Computed values

With DFT-PBEsol, we obtain for YAuSe₂ (R3̄m, no. 166) an elastic stiffness constant C13 of 50.31 GPa, an elastic stiffness constant C33 of 173.3 GPa, an elastic stiffness constant C44 of 1.39 GPa and a νH of 0.432.

With DFT-PBEsol, we obtain for LaAuGa₂ (R3̄m, no. 166) an elastic stiffness constant C13 of 54.79 GPa, an elastic stiffness constant C33 of 94.11 GPa, an elastic stiffness constant C44 of 49.90 GPa, a direction-averaged Drude plasma frequency of 4.449 eV, a basal-plane Drude plasma energy ħω_p of 4.765 eV and a ħω_p,c of 3.735 eV.

With DFT-PBEsol, we obtain for Al₂TeSe₄ (I4/m, no. 87) an elastic stiffness constant C13 of 12.22 GPa, an elastic stiffness constant C33 of 89.13 GPa, an elastic stiffness constant C44 of 19.69 GPa, a νH of 0.149, a polycrystalline longitudinal elastic wave velocity vl of 3.368 km s⁻¹ and a speed of sound (shear waves, polycrystal) of 2.163 km s⁻¹.

Calculations on VIr₂Zn (P4/mmm, no. 123) with DFT-PBEsol yield an elastic stiffness constant C13 of 216.6 GPa, an elastic stiffness constant C33 of 290.5 GPa, an elastic stiffness constant C44 of 138.3 GPa, a direction-averaged Drude plasma frequency of 6.979 eV, a basal-plane Drude plasma energy ħω_p of 7.002 eV and a ħω_p,c of 6.931 eV.